Calculated properties

compound  space group  method  fraction of hole scattering due to polar phonons in the pure crystal at 900 K [%]  ratio of the maximum p-type power factor along the best axis to the worst-axis power factor at the same carrier concentration (AMSET, 900 K)  AMSET best-axis power factor S²σ at optimal hole doping at 900 K [μW/(cm K²)]  p-type conductivity at p = 10¹⁹ cm⁻³ and 900 K (AMSET) [S/cm]  hole mobility at p = 10¹⁹ cm⁻³ and 900 K (AMSET) [cm² V⁻¹ s⁻¹]
AuCuAgY₃Te₆  Cm, monoclinic  AMSET without the carriers' screening of phonons (r2SCAN's bands fitted to HSE06's, with spin-orbit coupling)  97  3.6  12.0  23  14